First-principles data

With HISS, we obtain for Sn2TiSe4Te2 [C2/m] (external pressure of 3 GPa) a theoretical band gap Eg of 0.00 eV.
With HSE06, we obtain for In4Ga2P3As3 [Pmm2] a theoretical band gap Eg of 0.94 eV.
Calculations on HfFeIrGa [F-43m] with HSE06 yield a theoretical band gap Eg of 1.10 eV.
Calculations on Zr2WNi [P4/mmm] with HSE06 yield a theoretical band gap Eg of 0.00 eV.
Calculations on PbZn3STe3 [R3m] with r2SCAN yield a theoretical band gap Eg of 0.32 eV.
Calculations on SrMg2SnSi [I4mm] with HSE06 yield a theoretical band gap Eg of 0.00 eV.
With PBEsol, we obtain for Al7PAs4Sb2 [R3m] a theoretical band gap Eg of 0.47 eV.
Calculations on K2PtC2 [P-3m1] with LDA yield a theoretical band gap Eg of 0.91 eV.
Calculations on Ta2V2WMn [P4mm] with r2SCAN yield a theoretical band gap Eg of 0.00 eV.
With PBEsol, we obtain for AlVO4 [Cmcm] a theoretical band gap Eg of 3.17 eV.
With SCAN+rVV10, we obtain for Lu4S3O4 [Amm2] a theoretical band gap Eg of 2.24 eV.
Calculations on Li2PbGeS3Se [Cm] ((010)-plane biaxial strain: -1%) with HISS yield a theoretical band gap Eg of 3.07 eV.